DFT results

1. Ca2Pd4GaGe3 [P-4m2]: r²SCAN reflectivity for light of wavelength 450 nm 55 %, reflectivity for light of wavelength 550 nm 71 %, reflectivity for light of wavelength 633 nm 73 %, reflectivity for light of wavelength 650 nm 73 %
2. ZrNbAl2 [Pnma]: r²SCAN reflectivity for light of wavelength 450 nm 49 %, reflectivity for light of wavelength 550 nm 49 %, reflectivity for light of wavelength 633 nm 53 %, reflectivity for light of wavelength 650 nm 53 %
3. La2Ir4ZnP3 [P-4m2]: r²SCAN reflectivity for light of wavelength 450 nm 45 %, reflectivity for light of wavelength 550 nm 46 %, reflectivity for light of wavelength 633 nm 48 %, reflectivity for light of wavelength 650 nm 48 %
4. TiHg2Cd [P4/mmm]: r²SCAN reflectivity for light of wavelength 450 nm 50 %, reflectivity for light of wavelength 550 nm 46 %, reflectivity for light of wavelength 633 nm 46 %, reflectivity for light of wavelength 650 nm 46 %
5. Hf3NbC4 [Cmmm]: r²SCAN reflectivity for light of wavelength 450 nm 40 %, reflectivity for light of wavelength 550 nm 40 %, reflectivity for light of wavelength 633 nm 36 %, reflectivity for light of wavelength 650 nm 35 %
6. SrPtSnSi2 [I4mm]: r²SCAN reflectivity for light of wavelength 450 nm 50 %, reflectivity for light of wavelength 550 nm 48 %, reflectivity for light of wavelength 633 nm 51 %, reflectivity for light of wavelength 650 nm 51 %
7. HfPd2Au [P4/mmm]: r²SCAN reflectivity for light of wavelength 450 nm 48 %, reflectivity for light of wavelength 550 nm 45 %, reflectivity for light of wavelength 633 nm 47 %, reflectivity for light of wavelength 650 nm 47 %
8. IrS4 [P21/c]: r2SCAN+rVV10 reflectivity for light of wavelength 450 nm 31 %, reflectivity for light of wavelength 550 nm 31 %, reflectivity for light of wavelength 633 nm 28 %, reflectivity for light of wavelength 650 nm 27 %
9. V6MoIr [Amm2]: r²SCAN reflectivity for light of wavelength 450 nm 55 %, reflectivity for light of wavelength 550 nm 58 %, reflectivity for light of wavelength 633 nm 62 %, reflectivity for light of wavelength 650 nm 63 %
10. NiCuAu6 [I4/mmm]: r²SCAN reflectivity for light of wavelength 450 nm 56 %, reflectivity for light of wavelength 550 nm 65 %, reflectivity for light of wavelength 633 nm 72 %, reflectivity for light of wavelength 650 nm 73 %
11. LiCaSi2 [Pnma]: r²SCAN reflectivity for light of wavelength 450 nm 37 %, reflectivity for light of wavelength 550 nm 37 %, reflectivity for light of wavelength 633 nm 32 %, reflectivity for light of wavelength 650 nm 32 %
12. Ni5RuPt4 [P4/mmm]: r²SCAN reflectivity for light of wavelength 450 nm 68 %, reflectivity for light of wavelength 550 nm 72 %, reflectivity for light of wavelength 633 nm 75 %, reflectivity for light of wavelength 650 nm 75 %
13. Zr3Bi2Sb [Cmcm]: r2SCAN+rVV10 reflectivity for light of wavelength 450 nm 46 %, reflectivity for light of wavelength 550 nm 50 %, reflectivity for light of wavelength 633 nm 50 %, reflectivity for light of wavelength 650 nm 50 %
14. Ti2CoB2 [Cmmm]: r²SCAN reflectivity for light of wavelength 450 nm 53 %, reflectivity for light of wavelength 550 nm 49 %, reflectivity for light of wavelength 633 nm 47 %, reflectivity for light of wavelength 650 nm 47 %
15. Sr2MgAu2 [Immm]: r²SCAN reflectivity for light of wavelength 450 nm 59 %, reflectivity for light of wavelength 550 nm 59 %, reflectivity for light of wavelength 633 nm 70 %, reflectivity for light of wavelength 650 nm 71 %
16. Y3Cu2Ga7 [Cmmm]: r²SCAN reflectivity for light of wavelength 450 nm 53 %, reflectivity for light of wavelength 550 nm 55 %, reflectivity for light of wavelength 633 nm 58 %, reflectivity for light of wavelength 650 nm 59 %
17. Sc2CoCu2 [I4/mmm]: r²SCAN reflectivity for light of wavelength 450 nm 48 %, reflectivity for light of wavelength 550 nm 41 %, reflectivity for light of wavelength 633 nm 46 %, reflectivity for light of wavelength 650 nm 48 %
18. SrBi2Cu2O4Te2 [I4/mmm]: r2SCAN+rVV10 reflectivity for light of wavelength 450 nm 20 %, reflectivity for light of wavelength 550 nm 13 %, reflectivity for light of wavelength 633 nm 9 %, reflectivity for light of wavelength 650 nm 8 %
19. Ba2MgAu4Al3 [P-4m2]: r²SCAN reflectivity for light of wavelength 450 nm 63 %, reflectivity for light of wavelength 550 nm 66 %, reflectivity for light of wavelength 633 nm 64 %, reflectivity for light of wavelength 650 nm 65 %
20. ZrWB2 [Amm2]: r²SCAN reflectivity for light of wavelength 450 nm 46 %, reflectivity for light of wavelength 550 nm 53 %, reflectivity for light of wavelength 633 nm 56 %, reflectivity for light of wavelength 650 nm 57 %
21. ZnGaAl14 [Amm2]: r²SCAN reflectivity for light of wavelength 450 nm 92 %, reflectivity for light of wavelength 550 nm 92 %, reflectivity for light of wavelength 633 nm 92 %, reflectivity for light of wavelength 650 nm 92 %
22. Y8Si3PS4 [R-3m]: r²SCAN reflectivity for light of wavelength 450 nm 31 %, reflectivity for light of wavelength 550 nm 34 %, reflectivity for light of wavelength 633 nm 37 %, reflectivity for light of wavelength 650 nm 37 %
23. TiFe4Rh [F-43m]: r²SCAN reflectivity for light of wavelength 450 nm 52 %, reflectivity for light of wavelength 550 nm 61 %, reflectivity for light of wavelength 633 nm 65 %, reflectivity for light of wavelength 650 nm 65 %
24. Sr2RhPt3Zn4 [P-4m2]: r²SCAN reflectivity for light of wavelength 450 nm 52 %, reflectivity for light of wavelength 550 nm 58 %, reflectivity for light of wavelength 633 nm 62 %, reflectivity for light of wavelength 650 nm 62 %
25. Zr6ZnGa [P4/mmm]: r²SCAN reflectivity for light of wavelength 450 nm 54 %, reflectivity for light of wavelength 550 nm 58 %, reflectivity for light of wavelength 633 nm 60 %, reflectivity for light of wavelength 650 nm 60 %
26. V5W2Mo4 [C2/m]: r²SCAN reflectivity for light of wavelength 450 nm 56 %, reflectivity for light of wavelength 550 nm 58 %, reflectivity for light of wavelength 633 nm 60 %, reflectivity for light of wavelength 650 nm 60 %
27. Pd4Se [P-421c]: r²SCAN reflectivity for light of wavelength 450 nm 47 %, reflectivity for light of wavelength 550 nm 48 %, reflectivity for light of wavelength 633 nm 53 %, reflectivity for light of wavelength 650 nm 54 %
28. Mn3Ge [Pmmn]: r²SCAN reflectivity for light of wavelength 450 nm 47 %, reflectivity for light of wavelength 550 nm 49 %, reflectivity for light of wavelength 633 nm 51 %, reflectivity for light of wavelength 650 nm 51 %
29. TcRu [P-6m2]: r²SCAN reflectivity for light of wavelength 450 nm 70 %, reflectivity for light of wavelength 550 nm 66 %, reflectivity for light of wavelength 633 nm 66 %, reflectivity for light of wavelength 650 nm 65 %
30. Mg2HfTa3N6 [C2/m]: r²SCAN reflectivity for light of wavelength 450 nm 37 %, reflectivity for light of wavelength 550 nm 54 %, reflectivity for light of wavelength 633 nm 53 %, reflectivity for light of wavelength 650 nm 53 %
31. MoRu [C2/m]: r²SCAN reflectivity for light of wavelength 450 nm 64 %, reflectivity for light of wavelength 550 nm 65 %, reflectivity for light of wavelength 633 nm 67 %, reflectivity for light of wavelength 650 nm 67 %
32. SrMgSn [P4/nmm]: r²SCAN reflectivity for light of wavelength 450 nm 54 %, reflectivity for light of wavelength 550 nm 58 %, reflectivity for light of wavelength 633 nm 51 %, reflectivity for light of wavelength 650 nm 51 %